First-principles data

| compound | theory | remark | reaction energy for separately adsorbed reactants and products [eV] |
|---|---|---|---|
| CH3C(O)CC(CH2)O(a) → CH3C(O)CC(CH)O(a) + H(a) on the Mo(110) facet | rev-vdW-DF2 | not checked against measurements | -0.21 |